Task: estimate the a hydrogen-like model (on r2SCAN+rVV10's band mass) result for the $\mathrm{Zr_{Bi}}$ defect in TlBiTe$_2$ (thallium bismuth telluride) (R$\bar{3}$m) (remark: a hydrogen-like estimate).
Answer: Zr's donor level below the conduction-band bottom, by HSE06 0.00 eV and defect's deepest level by HSE06, from the nearer band edge 0.00 eV

Task: estimate the r2SCAN result for the (311) facet of Ir$_2$VTi$_3$O (Fd$\bar{3}$m).
Answer: surface energy 2.50 J/m2

Task: estimate the r2SCAN result for V$_7$NbS$_{14}$ (P$\bar{3}$).
Answer: shear modulus 38 GPa and Young's modulus 94 GPa

Q: What does r2SCAN+U give for Ag8Ru8O27 (P-4m2)?
A: The bulk modulus is 148 GPa.

Q: What does r2SCAN give for KV5O8 (C2/m)?
A: The volume is 11.8 Å³/atom.

Q: What does r2SCAN give for cubic Laves phase Cr$_2$Nb?
A: The surface energy of the lowest termination of the easiest face is 2.43 J/m² and the work function of the lowest termination of the easiest face is 4.17 eV.

Task: estimate the DD-r2SCANH result for BN2S2OF7 (P21/m).
Answer: excess of the least direct gap over the band gap by DD-r2SCANH 0.02 eV

Q: What does r2SCAN+rVV10 give for Mg$_2$CaLi$_2$ON$_2$ (R$\bar{3}$m)?
A: The formation energy is -1.37 eV/atom.

Task: estimate the r2SCAN+U+rVV10 result for Mn$_{13}$Ge$_2$I$_{24}$ (P$\bar{1}$).
Answer: volume 34.1 Å³/atom

Q: What does r2SCAN+rVV10 give for CuCrP$_2$S$_6$ (CCPS) (P2$_1$/c) (remark: the magnetic order is undecided)?
A: The net magnetic moment is 0.00 μB/atom.

Q: What does r2SCAN give for Rh6Pt26C (Pm-3m)?
A: The volume is 14.8 Å³/atom.

Q: What does HSE06 give for TiCs$_3$S$_3$ (Cmce)?
A: The calculated least direct gap is 1.70 eV and the calculated band gap with spin-orbit coupling is 1.70 eV.

Task: estimate the an optimally tuned hybrid (PBE-based, with a spin-orbit correction) result for PdBaO$_3$ (P6$_3$/mmc).
Answer: calculated excess of the least direct gap over the band gap, by the optimally tuned hybrid 0.00 eV

Task: estimate the r2SCAN result for MnP-type iridium monosilicide (Pnma).
Answer: net magnetic moment 0.00 μB/atom

Task: estimate the r2SCAN result for pyrite-type OsS2 (Pa-3).
Answer: bulk modulus 208 GPa

Q: What does r2SCAN give for Ga$_4$GeAs$_3$ (P$\bar{4}$3m)?
A: The bulk modulus is 68 GPa.

Task: estimate the r2SCAN+U result for Ni(NO$_3$)$_2$ (nickel nitrate) (Pa$\bar{3}$).
Answer: calculated band gap 3.83 eV

Q: What does r2SCAN give for Al$_3$ScO$_6$ (R$\bar{3}$)?
A: The density is 3.98 g/cm³ and the cohesive energy is 6.57 eV/atom.

Q: What does r2SCAN+rVV10 give for the (011) facet of ordered K$_{0.5}$Na$_{2.5}$As (Immm)?
A: The surface energy is 0.36 J/m2.

Task: estimate the r2SCAN result for WCu$_3$AsSe$_3$ (Pma2).
Answer: bulk modulus 42 GPa

Task: estimate the r2SCAN result for Al$_5$CuO$_8$ (P4$_3$32).
Answer: volume 9.2 Å³/atom

Task: estimate the r2SCAN result for BiMgO3 (R3).
Answer: net magnetic moment 0.00 μB/atom

Task: estimate the HSE06 result for ZnNiP2S6 (P2/m).
Answer: calculated least direct gap 2.87 eV

Task: estimate the r2SCAN result for WBa$_2$O$_5$ (Pnma).
Answer: density 7.28 g/cm³, energy above competing phases -23 meV/atom and cohesive energy 6.23 eV/atom